Ag2HgGeTe2Se2 in C2 | r²SCAN+rVV10 (remark: may be too low, without LO-TO splitting) | highest phonon frequency 271 cm-1
Gd6OsO12 in R-3 | r2SCAN (remark: may be too low, without LO-TO splitting) | highest phonon frequency 730 cm-1